Calculated properties

cubic ordered Ga0.75Al0.25Sb (P-43m)
functional: DFT-r2SCAN
a-axis length: 6.148 Å
mass density: 5.168 g/cm^3
average nearest-neighbor distance: 2.661 Å
shortest Al nearest-neighbour distance: 2.669 Å
distance from Al to its farthest first-shell neighbor: 2.669 Å

Cs3RbSe2 (P-4m2)
functional: DFT-r2SCAN
a-axis length: 5.912 Å
unit cell dimension c: 8.359 Å
mass density: 3.649 g/cm^3
average nearest-neighbor distance: 3.610 Å

trigonal InAl2NP2 (P3m1), at 4 GPa
functional: DFT-r2SCAN
a-axis length: 3.710 Å
unit cell dimension c: 9.033 Å
mass density: 3.775 g/cm^3
average nearest-neighbor distance: 2.143 Å
shortest P nearest-neighbour distance: 2.299 Å
distance from P to its farthest first-shell neighbor: 2.506 Å

tetragonal Cu2Co2PtNi (P4/mmm), +1% biaxial strain in the (001) plane
functional: DFT-r2SCAN
a-axis length: 2.626 Å
unit cell dimension c: 10.43 Å
mass density: 11.52 g/cm^3
average nearest-neighbor distance: 2.510 Å
shortest Co nearest-neighbour distance: 2.526 Å
distance from Co to its farthest first-shell neighbor: 2.647 Å

rhombohedral Zn3S2Se (R3m), +1.5% biaxial strain in the (0001) plane
functional: DFT-r2SCAN
a-axis length: 3.929 Å
unit cell dimension c: 28.31 Å
mass density: 4.464 g/cm^3
average nearest-neighbor distance: 2.360 Å
shortest Se nearest-neighbour distance: 2.429 Å
distance from Se to its farthest first-shell neighbor: 2.460 Å

hexagonal RbAlPH (P63mc)
functional: DFT-r2SCAN
a-axis length: 3.970 Å
unit cell dimension c: 12.75 Å
mass density: 2.756 g/cm^3
average nearest-neighbor distance: 2.105 Å

L12 FePd3 (Pm-3m)
functional: DFT-r2SCAN
a-axis length: 3.861 Å
mass density: 10.82 g/cm^3
average nearest-neighbor distance: 2.730 Å
shortest Pd nearest-neighbour distance: 2.730 Å
distance from Pd to its farthest first-shell neighbor: 2.730 Å
measured: a = 3.852 Å (AuCu3 type, 296 K, partially ordered, 12% Pd on Fe sites, neutron powder diffraction)

tetragonal Al3P2As (I-4m2), +0.5% biaxial strain in the (110) plane
functional: DFT-PBEsol
a-axis length: 3.918 Å
unit cell dimension c: 16.69 Å
mass density: 2.823 g/cm^3
average nearest-neighbor distance: 2.393 Å
shortest Al nearest-neighbour distance: 2.383 Å
distance from Al to its farthest first-shell neighbor: 2.442 Å

monoclinic Rb2NaInBr4 (P2/m)
functional: DFT-r2SCAN
a-axis length: 8.059 Å
b-axis lattice constant: 4.677 Å
unit cell dimension c: 8.197 Å
mass density: 3.576 g/cm^3
average nearest-neighbor distance: 3.219 Å
conventional unit cell angle β: 109.2 degrees

tetragonal Sr5OSe4 (I4/mmm), at 1 GPa
functional: DFT-HSE06
a-axis length: 4.320 Å
unit cell dimension c: 29.88 Å
mass density: 4.587 g/cm^3
average nearest-neighbor distance: 2.859 Å
O-site bond length averaged over the 6 nearest neighbours: 2.892 Å

orthorhombic ordered AlP0.5Sb0.5 (Pmc21)
functional: DFT-HSE06
a-axis length: 4.099 Å
b-axis lattice constant: 7.109 Å
unit cell dimension c: 6.740 Å
mass density: 3.495 g/cm^3
average nearest-neighbor distance: 2.451 Å
average distance between Al and its 4 nearest neighbours: 2.522 Å

hexagonal Hf2N2S (P63/mmc)
functional: DFT-r2SCAN
a-axis length: 3.581 Å
unit cell dimension c: 12.79 Å
mass density: 9.751 g/cm^3
average nearest-neighbor distance: 2.251 Å